| Formula | Symmetry | Case | Functional | Surface energy γ [J m-2] |
|---|---|---|---|---|
| Ag2AlBO4 | I-4 | (101) surface | r²SCAN | 0.6 |
| CrSnO2 | R-3m | (0001) surface | r²SCAN | 0.4 |
| BiIn3Te2 | I4/mmm | (001) surface | RPBE | 0.1 |
| scandium tantalum nitride (Sc$_3$TaN$_4$) | P6$_3$/mmc, No. 194 | (10$\bar{1}$0)-oriented surface | r2SCAN+rVV10 | 2.3 |
| (01$\bar{1}$8)-oriented ZnAlSbS surface | R3m, No. 160 | - | r²SCAN | 0.5 |
| (02$\bar{2}$1)-oriented intermetallic Sc$_2$Cu$_{17}$ surface | R$\bar{3}$m, No. 166 | - | r²SCAN | 1.6 |
| (312)-oriented ordered Cd$_{0.2}$Zn$_{0.8}$S surface | I$\bar{4}$, No. 82 | - | r²SCAN | 0.5 |
| (11$\bar{2}$1)-oriented intermetallic Hf$_2$NbMn$_8$Al surface | P3m1, No. 156 | - | r²SCAN | 2.1 |
| rubidium antimonide (RbSb) | P2$_1$/c, No. 14 | (101)-oriented surface | r2SCAN+rVV10 | 0.2 |
| (100)-oriented ordered Cd$_{0.2}$Zn$_{0.8}$Se$_{0.8}$S$_{0.2}$ surface | Imm2, No. 44 | - | r²SCAN | 0.4 |
| (20$\bar{1}$)-oriented intermetallic Nb$_3$WMo$_6$ surface | P2$_1$/m, No. 11 | - | r²SCAN | 3.2 |
| (010)-oriented TiAsTe surface | Immm, No. 71 | - | r2SCAN+rVV10 | 0.7 |
| strontium tin oxide (Sr$_2$SnO$_4$) | Cmce, No. 64 | (100)-oriented surface | r²SCAN | 1.1 |
| yttrium thorium phosphide (Y$_3$ThP$_4$) | Cmmm, No. 65 | (010)-oriented surface | r2SCAN+rVV10 | 1.0 |
| (110)-oriented monoclinic ZnAs$_2$ surface | - | - | r2SCAN+rVV10 | 0.6 |
| HfNb6Mo2 | C2/m | (101) surface | r²SCAN | 2.5 |